Computed values

| Crystal | Symmetry | System | Theory | Remark | Result |
|---|---|---|---|---|---|
| monoclinic HfO2 | P21/c | Lu on Hf's site next to interstitial Li, charge +1, spin 1/2, about C1 symmetry, nucleus: O with 3 Hf at 2.05 to 2.15 Å, 2.7 Å from the atom with the most spin | DD-PBE0 on HSE06 geometries | - | isotropic hyperfine interaction with the oxygen-17 nucleus -6.89 MHz; anisotropic part b of the ¹⁷O hyperfine interaction (A∥ = a_iso + 2b) -8.65 MHz; ¹⁷O quadrupole coupling constant 0.78 MHz; atomic spin population (Voronoi partitioning) 0.049 electrons |
| α-Al₂O₃ | - | Ca atom occupying an Al lattice site paired with a Si atom occupying an Al lattice site, charge -1, spin 1/2, about C1 symmetry, nucleus: O with 1 Si at 1.75 Å and 3 Al at 1.87 to 2.15 Å, 1.75 Å from the atom with the most spin | r2SCAN on HSE06 geometries | this charge is never the stable one; in a test radical the isotropic part was over 25% off the all-electron value | isotropic hyperfine interaction with the oxygen-17 nucleus -110 MHz; anisotropic part b of the ¹⁷O hyperfine interaction (A∥ = a_iso + 2b) -8.04 MHz |
| baddeleyite (ZrO₂) | - | F atom occupying an O lattice site paired with a La atom occupying a Zr lattice site, charge +1, spin 1/2, on the O site with 3 Zr at a mean 2.09 Å, about C1 symmetry, nucleus: O with 1 O at 2.10 Å and 4 Zr at 2.22 to 2.47 Å, 2.1 Å from the atom with the most spin | HSE06 | a lower, rearranged state exists | isotropic hyperfine interaction with the oxygen-17 nucleus -72.1 MHz; anisotropic part b of the ¹⁷O hyperfine interaction (A∥ = a_iso + 2b) -74.3 MHz; ¹⁷O quadrupole coupling constant -7.29 MHz; EFG asymmetry parameter η 0.03; atomic spin population (Voronoi partitioning) 0.460 electrons; spin-up minus spin-down s occupation in the atom's PAW sphere 0.012 electrons |